DFT results

| compound | space group | system | functional | remark | result |
|---|---|---|---|---|---|
| MgNa2O12Si5 | P2/c | Mg_Si, site 2f at 0.5 0.85 0.25, in the growth that favours it most | r2SCAN with HSE06 band edges | further charges may be stable | formation energy (charge -1, Fermi level at VBM) 3.93 eV; formation energy (charge -2, Fermi level at VBM) 6.40 eV |
| BeCe3CrS7 | P63 | (10-11) slab, outermost layer S, subsurface a half-occupied layer of S and Cr | r2SCAN | - | work function Φ 5.2 eV |
| CaCrO3 | Pnma | - | r2SCAN+U | - | magnetization M 0.0 μB/atom |
| Al2O3 | - | Li migration by the interstitial mechanism, corundum, charge +1 | r2SCAN | this method missed its lab check | barrier height for (0 0 1) in-plane migration 2.60 eV |
| Rb2PdC2 | P-3m1 | (21-30) surface, ending in Rb over PdC2, from the bulk band edges | r2SCAN | - | ionisation energy 3.0 eV |
| lithium hydrogen sulfate | P21/c | (100) slab, outermost layer H, subsurface O and S | r2SCAN+rVV10 | - | E_cleav 38.0 meV/Å^2; empty surface state depth below E_C 0.40 eV; direction-averaged surface stress (tensile positive) 0.2 N/m |
| RhSn4 | P3121 | (10-11) slab, outermost layer a half-occupied layer of Sn, subsurface 2 Sn and, on the other side, outermost layer a half-occupied layer of Sn, subsurface 4 Sn | r2SCAN | - | surface energy γ̄ (mean of top and bottom surfaces) 0.70 J/m2; mean surface stress (f_xx + f_yy)/2 (tension positive) 1.1 N/m |
| Cd2TeSe | P-4m2 | interstitial H | r2SCAN+rVV10 with HSE06 band edges | - | transition level (+/−) above E_v 1.21 eV; transition level (+/−) below E_c 0.15 eV |
| ScRh2Ge | I4/mmm | (101) surface, ending in half a plane of Sc over Rh | r2SCAN | - | γ_surf 1.9 J/m2 |
| O24TiV15 | P1 | (011) slab, outermost layer 4 O, subsurface 4 V, 4 O, 4 V, 4 O, 4 O and TiV3 and, on the other side, outermost layer 4 O, subsurface 4 V, 4 O and TiV3 | r2SCAN | - | surface energy γ̄ (mean of top and bottom surfaces) 1.41 J/m2; mean surface stress (f_xx + f_yy)/2 (tension positive) 0.6 N/m |
| GeO8Zr3 | I-42m | F_O, site 8i at 0.21 0.21 0.41, in the growth that favours it most | r2SCAN with HSE06 band edges | further charges may be stable | formation energy ΔE_f with the Fermi level at the center of the bandgap 0.25 eV |
| baddeleyite-type hafnium oxide | - | Al_Hf-Si_Hf | HSE06 | - | binding energy of the complex (positive = bound) for E_F = E_v + E_g/2 0.85 eV; binding energy of the complex (positive = bound) for neutral pair from neutral constituents 1.00 eV |